formula	symmetry	system	method	result
Ge3 Ni1 Tb1(131) slab	Cmmm, no. 65	-	learned potential, on a structure that it relaxed and DFT didn't	E_ads(H) (MLIP relaxation and energy) -0.15 eV; ΔE_ads of CH3 (ML potential for both geometry optimisation and energy) 0.48 eV; difference in adsorption energies (H minus CH3) from geometry optimisation with a machine-learned force field -0.62 eV
Nb5 Sb4(110) slab	I4/m, no. 87	-	PET-MAD, on a structure that it relaxed and DFT didn't	E_ads(H) (MLIP relaxation and energy) -0.03 eV
In2 Sc1(116) slab	I4_1/amd, no. 141	-	learned potential, on a structure that it relaxed and DFT didn't	E_ads(H) (MLIP relaxation and energy) -0.52 eV; E_ads(N) (MLIP relaxation and energy) -1.55 eV; adsorption energy of H relative to that of N from a machine-learned potential (structures relaxed with the same potential) 1.03 eV
Heusler Ni2MnSn(210) slab	-	-	learned potential, on a structure that it relaxed and DFT didn't	E_ads(H) (MLIP relaxation and energy) -0.67 eV
Bi2 Er2 Ni1(001) slab	P-4m2, no. 115	-	learned potential, on a structure that it relaxed and DFT didn't	E_ads(H) (MLIP relaxation and energy) 0.69 eV; ΔE_ads of CH3 (ML potential for both geometry optimisation and energy) 0.99 eV; difference in adsorption energies (H minus CH3) from geometry optimisation with a machine-learned force field -0.30 eV
Cu2 P2 Zr1(01-11) slab	P-3m1, no. 164	-	learned potential, on a structure that it relaxed and DFT didn't	E_ads(H) (MLIP relaxation and energy) 0.71 eV; ΔE_ads of CH3 (ML potential for both geometry optimisation and energy) 1.24 eV; difference in adsorption energies (H minus CH3) from geometry optimisation with a machine-learned force field -0.52 eV
Gd1 Ni3(11-20) slab	R-3m, no. 166	-	learned potential, on a structure that it relaxed and DFT didn't	E_ads(H) (MLIP relaxation and energy) -0.91 eV; E_ads(N) (MLIP relaxation and energy) -0.84 eV; adsorption energy of H relative to that of N from a machine-learned potential (structures relaxed with the same potential) -0.08 eV
hexagonal Pd2Ge	P-62m	(11-21) surface	PET-MAD, on a structure that it relaxed and DFT didn't	E_ads(H) (MLIP relaxation and energy) -0.37 eV; E_ads(S) (MLIP relaxation and energy) -0.92 eV; adsorption energy of H relative to that of S from a machine-learned potential (structures relaxed with the same potential) 0.54 eV